r²SCAN gives GaPd4As in Pnma a mean Bader atomic volume of palladium of 16.2 Å^3, a mean Bader atomic volume of gallium of 12.1 Å^3 and a mean Bader atomic volume of arsenic of 14.1 Å^3.

r²SCAN predicts that Sc3BBi in Cmmm has a mean Bader atomic volume of scandium of 13.1 Å^3, a mean Bader atomic volume of boron of 22.5 Å^3 and a mean Bader atomic volume of bismuth of 42.9 Å^3.

r²SCAN predicts that Al4Ga3AgLa2 in P-4m2 has a mean Bader atomic volume of lanthanum of 23.4 Å^3, a mean Bader atomic volume of silver of 25.6 Å^3, a mean Bader atomic volume of gallium of 27.2 Å^3 and a mean Bader atomic volume of aluminum of 12.8 Å^3.

r²SCAN predicts that Sn3PdRu2Mg3 in P-62m has a mean Bader atomic volume of magnesium of 5.7 Å^3, a mean Bader atomic volume of ruthenium of 23.1 Å^3, a mean Bader atomic volume of palladium of 26.6 Å^3 and a mean Bader atomic volume of tin of 23.1 Å^3.

r²SCAN predicts that SrSeO4 in I41/amd has a mean Bader atomic volume of strontium of 16.5 Å^3, a mean Bader atomic volume of selenium of 8.1 Å^3 and a mean Bader atomic volume of oxygen of 17.1 Å^3.

r2SCAN+rVV10 predicts that LaGeSe3 in P21/c has a mean Bader atomic volume of lanthanum of 22.2 Å^3, a mean Bader atomic volume of germanium of 15.7 Å^3 and a mean Bader atomic volume of selenium of 31.6 Å^3.

r²SCAN predicts that Ni9GaSn2 in P4/mmm has a mean Bader atomic volume of nickel of 11.6 Å^3, a mean Bader atomic volume of gallium of 11.1 Å^3 and a mean Bader atomic volume of tin of 14.7 Å^3.

r²SCAN gives Li3Mg2NbO6 in Fddd a mean Bader atomic volume of lithium of 2.9 Å^3, a mean Bader atomic volume of magnesium of 4.5 Å^3, a mean Bader atomic volume of niobium of 8.7 Å^3 and a mean Bader atomic volume of oxygen of 14.1 Å^3.

r²SCAN gives PtTmSi in Pnma a mean Bader atomic volume of thulium of 14.2 Å^3, a mean Bader atomic volume of platinum of 24.4 Å^3 and a mean Bader atomic volume of silicon of 15.2 Å^3.

r2SCAN+rVV10 gives CrCs2Se3 in Cmcm a mean Bader atomic volume of cesium of 38.1 Å^3, a mean Bader atomic volume of chromium of 11.3 Å^3 and a mean Bader atomic volume of selenium of 37.0 Å^3.

r²SCAN predicts that Sc3CoAg2 in Cmmm has a mean Bader atomic volume of scandium of 11.7 Å^3, a mean Bader atomic volume of cobalt of 23.0 Å^3 and a mean Bader atomic volume of silver of 26.5 Å^3.

r²SCAN predicts that Zr6ON5 in C2/m has a mean Bader atomic volume of zirconium of 11.8 Å^3, a mean Bader atomic volume of oxygen of 11.9 Å^3 and a mean Bader atomic volume of nitrogen of 12.5 Å^3.

r2SCAN+U+rVV10 gives FeC6O4Cl2·3H2O in C2/c a mean Bader atomic volume of iron of 9.8 Å^3, a mean Bader atomic volume of hydrogen of 1.8 Å^3, a mean Bader atomic volume of carbon of 7.7 Å^3, a mean Bader atomic volume of oxygen of 15.7 Å^3 and a mean Bader atomic volume of chlorine of 26.3 Å^3.

r²SCAN predicts that Pt2Ir2Co3 in C2/m has a mean Bader atomic volume of cobalt of 9.9 Å^3, a mean Bader atomic volume of iridium of 15.6 Å^3 and a mean Bader atomic volume of platinum of 16.3 Å^3.

r2SCAN+U predicts that Fe6Sr4O13 in Iba2 has a mean Bader atomic volume of strontium of 16.0 Å^3, a mean Bader atomic volume of iron of 8.5 Å^3 and a mean Bader atomic volume of oxygen of 13.6 Å^3.

r2SCAN+U predicts that BaCuPdF6 in C2 has a mean Bader atomic volume of barium of 26.4 Å^3, a mean Bader atomic volume of copper of 8.9 Å^3, a mean Bader atomic volume of palladium of 15.2 Å^3 and a mean Bader atomic volume of fluorine of 15.8 Å^3.

r2SCAN+rVV10 predicts that BiBaAs in C2/m has a mean Bader atomic volume of barium of 29.8 Å^3, a mean Bader atomic volume of bismuth of 40.5 Å^3 and a mean Bader atomic volume of arsenic of 35.6 Å^3.

r²SCAN gives Ga2Zn2LaCa in P-3m1 a mean Bader atomic volume of calcium of 14.2 Å^3, a mean Bader atomic volume of lanthanum of 23.7 Å^3, a mean Bader atomic volume of zinc of 21.8 Å^3 and a mean Bader atomic volume of gallium of 26.1 Å^3.

r²SCAN gives NiMg3Sr in Pm-3m a mean Bader atomic volume of strontium of 23.5 Å^3, a mean Bader atomic volume of magnesium of 12.9 Å^3 and a mean Bader atomic volume of nickel of 61.3 Å^3.

r²SCAN predicts that La2RuIr3Si4 in P-4m2 has a mean Bader atomic volume of lanthanum of 19.9 Å^3, a mean Bader atomic volume of ruthenium of 18.5 Å^3, a mean Bader atomic volume of iridium of 21.8 Å^3 and a mean Bader atomic volume of silicon of 13.3 Å^3.

r²SCAN gives HfCo6Zn6 in Immm a mean Bader atomic volume of hafnium of 14.4 Å^3, a mean Bader atomic volume of cobalt of 12.5 Å^3 and a mean Bader atomic volume of zinc of 13.3 Å^3.

r²SCAN gives SnAl3Pt4La2 in P-4m2 a mean Bader atomic volume of lanthanum of 21.3 Å^3, a mean Bader atomic volume of platinum of 29.4 Å^3, a mean Bader atomic volume of aluminum of 7.6 Å^3 and a mean Bader atomic volume of tin of 19.5 Å^3.

r2SCAN+rVV10 gives Cs2PdBi2 in Cmcm a mean Bader atomic volume of cesium of 40.4 Å^3, a mean Bader atomic volume of palladium of 24.9 Å^3 and a mean Bader atomic volume of bismuth of 46.8 Å^3.

r2SCAN+rVV10 gives Y6WBi2 in P-62m a mean Bader atomic volume of yttrium of 19.6 Å^3, a mean Bader atomic volume of tungsten of 50.2 Å^3 and a mean Bader atomic volume of bismuth of 45.2 Å^3.